Task: estimate the r²SCAN result for the F_{O}-Sr_{Hf} complex in m-HfO₂ (q = -1, 3-fold coordinated O site, host O–Hf bond lengths 2.04–2.14 Å).
Answer: Q_O (Bader, single atom at r = 3.1 Å from the defect centre) -1.31 e, Q_Hf (Bader, single atom at r = 3.1 Å from the defect centre) 2.65 e, O Bader charge (mean of 2 atoms, 3.3 Å from defect centre) -1.35 e, Q_Hf (Bader, single atom at r = 3.4 Å from the defect centre) 2.63 e, O Bader charge (mean of 2 atoms, 3.5 Å from defect centre) -1.32 e and Bader charge on a single O atom at 3.6 Å from the defect centre, the lower of 2 distinct values there -1.36 e

Q: What does r²SCAN give for the Zn_{Ga}-Gaᵢ complex in β-Ga₂O₃ [C2/m, #12] (q = +2, 4-fold coordinated Ga site, host Ga–O bond lengths 1.84–1.87 Å)?
A: The Q_O (Bader, single atom at r = 3.2 Å from the defect centre) is -1.29 e, the O Bader charge (mean of 2 atoms, 3.3 Å from defect centre) is -1.30 e, the Q_Ga (Bader, single atom at r = 3.6 Å from the defect centre) is 1.95 e, the Bader charge on a single Ga atom at 3.7 Å from the defect centre, the lower of 2 distinct values there is 1.90 e and the q_Bader(Ga) at 3.7 Å from the defect centre (mean of 2 atoms, higher-valued of 2 distinct sets there) is 1.99 e.

Task: estimate the r2SCAN on r2SCAN+rVV10 geometries result for an O atom (in C12H10Co2O6; bonded to C, and to Zr of the surface; O-C 1.15 Å, O-surface Zr 2.55 Å) of reacted dicobalt hexacarbonyl tert-butylacetylene (rearranged) on clean monoclinic ZrO₂(1̄11) slab (at a coverage of 0.75/nm²) (remark: other products may be lower; less sure, as electrons probably drifted into a level that the hole pulls down).
Answer: final-state Bader charge of O, including the core-hole charge -0.74 e and ΔN_Bader of the adsorbate (core-hole state minus ground state, overestimates charge transfer) 0.13